Simulation summary

With PBEsol on r2SCAN+rVV10 geometries, we obtain for a wurtzite GaN (10-10) slab model (space group P63mc, 6 cation layers, no substrate) (2×1 cell with bare faces: 1 Sc substituted for Ga, 33 Å² cell, dopant layer = outermost cation layer) (remark: not checked against measurements) a solution energy (taking up rock-salt ScN and giving off wurtzite GaN) of 0.744 eV per Sc and a change in vacuum-level offset upon doping (face nearer the dopants minus far face) of -1.65 eV.
With r2SCAN+rVV10, we obtain for a shorted capacitor of wurtzite Al0.67Sc0.33N (0001) between Pt(111) electrodes (8 cation planes thick, ordered alloy with zigzag chains of the rarer cation, fcc Pt strained to fit the film, abrupt single-domain model, polarized from bottom to top, with one N vacancy in the layer of cation plane 4 from the bottom, one per 55 Å², neutral cell, planes counted from the interface that the polarization points away from) (remark: not checked against measurements) a band shift due to the defect at cation plane 1, relative to EF of -0.22 eV, a band shift due to the defect at cation plane 2, relative to EF of -0.40 eV, a band shift due to the defect at cation plane 3, relative to EF of -0.52 eV, a band shift due to the defect at cation plane 4, relative to EF of -0.86 eV, a band shift due to the defect at cation plane 5, relative to EF of -0.58 eV and a band shift due to the defect at cation plane 6, relative to EF of -0.43 eV.
With rev-vdW-DF2, we obtain for the reaction RuCp2* → Ru(cyclo[CCHCHCHCH])(Cp)* + H* on Ru(10-15) precovered with 1.8 (Cp) per nm² (lateral cell area: 1.69 nm²) (remark: this method missed its lab check on clean surfaces' barriers; an adsorbate's ring lies on the surface, and has nearly left its metal) an activation energy from the adsorbed reactant of 0.37 eV.
With CCSD(T)//ωB97X-D3(BJ), we obtain for the silyl-transfer reaction RuCl4 + SiHCl3 → Ru(SiCl3)Cl3 + HCl in the gas phase (remark: not checked against measurements; a ground state's spin is unsure; its basis overbinds saddles with such heavy atoms, so the barrier is probably too low) an enthalpy of activation at 298 K (singlet pathway, from separated reactants) of 80.1 kJ mol⁻¹.
Calculations on the elementary step SiH3N(CH3)2(ads) → SiH2N(CH3)2(ads) + H(ads) on PF3-precovered (2.9 nm⁻²) δ-Ni2Si(100) with Ni termination, indexed in the b < a < c setting (lateral cell area: 1.05 nm²) with rev-vdW-DF2 (remark: this method missed its lab check on clean surfaces' barriers; the layer rearranges into a higher form than its reference, and a lower one may exist; an adsorbed state may be short-lived; it may split as it lands) yield an activation energy from the adsorbed reactant of 0.13 eV.
With r2SCAN-D4//rev-vdW-DF2, we obtain for solid Li2(diglyme)(hfac)2(H2O) (molecular crystal, space group P-1, 2 formula units per primitive cell, an ordered model of a disordered crystal) (remark: the same calculation in rev-vdW-DF2 missed its lab check on differences between like compounds; melting and decomposition are ignored; this method overstates metal-organics' vapor pressures, on average over tenfold; a very soft mode may overstate the entropy and pressure) a log10 VP (Pa, 25 °C) of -7.6, a log10 VP (Pa, 150 °C) of 0.8, a log10 VP (Pa, 200 °C) of 2.9, a log10 VP (Pa, 250 °C) of 4.6 and a T_subl at p_sat = 1 Torr of 452 K.
Calculations on Ni(PF3)4 adsorbed on the C2H5-precovered (4.9 nm⁻²), Al/Ni-terminated NiAl(110) surface (lateral cell area: 1.64 nm²) with optB88-vdW//rev-vdW-DF2 (remark: the same calculation in rev-vdW-DF2 missed its lab check on clean surfaces) yield an energy of adsorption (negative = exothermic) of -0.72 eV and an E_ads − E_ads(clean surface), positive if weaker of -0.08 eV.
Calculations on W on the In site (W_In) in indium gallium zinc oxide in P2/m, No. 10 (Ga and Zn ordered in rows, charge +2, spin 1/2, on the In site with 6 O at a mean 2.19 Å, about Ci symmetry) with DD-PBE0 on HSE06 geometries (remark: sensitive to the k-mesh) yield an integrated spin density summed over all Ga sites of 0.01 electrons, an integrated spin density summed over all In sites of 0.03 electrons, an integrated spin density summed over all O sites of 0.20 electrons, an integrated spin density summed over all W sites of 0.76 electrons and an integrated spin density summed over all Zn sites of 0.00 electrons.
Calculations on an N dangling bond (backed by two Si) with added F near the interface of Si3N4 on the polar faces of Al0.25Ga0.75N (depth 4.6 Å in a-Si3N4 from interface 2 with the N face (000-1) of Al0.25Ga0.75N) with HISS (remark: one site in one model; a metastable level in HSE06; a lower structure may be missing; a nearby site is lower; a lower state of another sort isn't counted; the defect moves or rebonds away from this site; the carrier is trapped on other atoms nearby; the same calculation in HSE06 missed its lab check) yield a +1/0 CTL relative to the Al0.25Ga0.75N VBM of 1.89 eV.
With TASK on r2SCAN geometries, we obtain for Zn2SnO4 (P4122) with Ta on 12.5% of the Sn sites (1.5×10²¹ cm⁻³) (periodic array of neutral dopants, at the undoped r2SCAN lattice, no spin-orbit coupling) (remark: not checked against measurements) a ΔE_VBM (doped minus undoped, host cores aligned) of -0.083 eV, a retained spectral weight at the valence band maximum (VBM) of 97 %, a Ta share of the VB edge of 0.1 %, a doping-induced conduction band edge shift (aligned at the host cores) of 0.046 eV, a spectral weight retained by the conduction band edge of 96 % and a percentage contribution of tantalum to the conduction band minimum (CBM) of 1.1 %.
Calculations on the gas-phase reaction Mo(N(CH3)2)4 + Si(NH2)4 → Mo(N(CH3)2)3(NH2) + Si(NH2)3(N(CH3)2) (second reactant: a molecular model of an amino group; surface modeled: silicon nitride) with ωB97X-D3(BJ) yield a distance between the Mo and N atoms of the reacting bond in the first reactant of 1.93 Å, a MBO(Mo–N) for the reacting bond in the first reactant of 0.96, a Hirshfeld atomic charge on molybdenum in reactant 1 of 0.64 e, a reacting Si-N bond distance in reactant 2 of 1.72 Å, a Mayer's bond order for the reacting silicon-nitrogen bond in the second-listed reactant of 1.18 and a Si Hirshfeld charge (reactant 2) of 0.46 e.
With DD-r2SCAN + one-dimensional multiphonon theory with HSE06 coupling, we obtain for Rh on the Ti site (Rh_Ti) in antiferrodistortive strontium titanium trioxide (total magnetization (μB): 1 for q = 0, 0 for q = -1) (remark: depends on the cell's size; may include a distortion of the host itself; such values missed their lab check badly, and real capture can be far faster) a direct MPE electron capture cross section at 300 K (initial charge 0) of 2.1e-20 cm².
Calculations on a C–Cu defect pair (C_O–Cu_i) in alpha-quartz silicon(IV) oxide (charge +2, spin 1/2, about C1 symmetry, nucleus: O with 2 Si at 1.69 to 1.70 Å and 1 Cu at 1.89 Å, 3.24 Å from the atom with the most spin) with hybrid DFT (HSE06) (remark: may be spin-contaminated) yield a p-projected spin magnetization within the atom's PAW sphere of -0.018 electrons.
With r2SCAN with HSE06 band edges, we obtain for Pd on Zr's site in ZrSiO4 in I41/amd (remark: less sure for a partly filled d or f shell; an unsure finite-size correction; the host's gap may be too narrow) an ε(-2/-3) − Ev of 5.02 eV and an Ec − ε(-2/-3) of 1.43 eV.
With ωB97M-V//ωB97X-D3(BJ), we obtain for the exit-channel complex of the gas-phase SnCl4 + Ga(CH3)3 → Sn(CH3)Cl3 + Ga(CH3)2Cl ligand exchange (total electron spin 0) (remark: not checked against measurements) a ΔH_298 with respect to the isolated reactants of -126.6 kJ mol⁻¹.
Calculations on F on O's site next to a vacancy of O in HfSiO4 in I41/amd (charge +3, C1 symmetry) with RPBE at r2SCAN's lattice yield a shortest F–Hf bond length at the defect of 2.087 Å.